compound  space group  case  method  E_vac − E_F [eV]
rhombohedral Hf2Nb2C3(10-17)  R-3m, rhombohedral  -  r2SCAN  3.99
CuS2Br6  P-1  (110) surface  r2SCAN+rVV10  5.88